When V_O with NH added near the interface of m-HfO2(001) on a-SiO2 (0.7 Å into the monoclinic HfO2 from interface 1) is calculated with HISS (remark: one site in one model; a metastable level in HSE06; the same calculation in HSE06 missed its lab check), the thermodynamic transition level ε(+2/+1) referenced to the valence band maximum of monoclinic HfO2 is 2.70 eV, the thermodynamic transition level ε(+1/0) referenced to the valence band maximum of monoclinic HfO2 is 2.73 eV and the thermodynamic transition level ε(0/-1) referenced to the valence band maximum of monoclinic HfO2 is 5.84 eV.